First-principles data

1. elementary step WF₆(ads) + Si(ads) → WF₅(ads) + SiF(ads) on tetragonal WSi₂(112) with Si termination: harmonic transition-state theory on RPBE//rev-vdW-DF2 (remark: DFT didn't follow the whole path) log10 of the forward rate constant in s⁻¹ (200 °C, per site at unit coverages) 1.9, log10 of the forward rate constant in s⁻¹ (300 °C, per site at unit coverages) 3.7, log10 of the forward rate constant in s⁻¹ (400 °C, per site at unit coverages) 5.0
2. bond scission of adsorbed CH₂CHCHCH that gives CH₂CHCHC* and H* on ruthenium (101̄1): r²SCAN+rVV10//rev-vdW-DF2 (remark: the same calculation in rev-vdW-DF2 missed its lab check) activation barrier from the adsorbed reactant 0.22 eV
3. hydroxylated m-ZrO₂(1̄11) with 4.5 bridging OH/nm², reaction C6H6N* + H2 → aniline + H* at a full inhibitor layer of aniline (bound by aniline + OH* → C6H6N* + H2O; 2.3 per nm²), supercell area 1.33 nm², p_gas = 10 Pa: transition-state theory on r²SCAN+rVV10 (remark: this method missed its lab check on layers' densities and losses; with estimated vibrations) log10 of the prefactor of the reaction from the adsorbed state in s⁻¹ (250 °C) 10.3, log10 of the rate constant of the reaction from the adsorbed state in s⁻¹ (250 °C) 2.7
4. SiH₂CH₂CHCH₂ adsorbate on Si-terminated RhSi(011) with the MnP structure (lattice axes b < a < c): r²SCAN+rVV10//rev-vdW-DF2 (remark: the same calculation in rev-vdW-DF2 missed its lab check) formation energy (against CH4(g), SiH4(g) and H2(g)) 1.26 eV